Simulation summary

Formula	Space group	Functional	Remark	E<sub>form</sub> [eV/atom]
Ti<sub>2</sub>PdGe<sub>2</sub>	P4/mbm, No. 127	DFT (PBEsol)	-	-0.68
AlIn<sub>6</sub>P<sub>7</sub>	R3m, No. 160	PBEsol+D3(BJ)	doubtful: it includes the strain energy of another functional's geometry	-0.17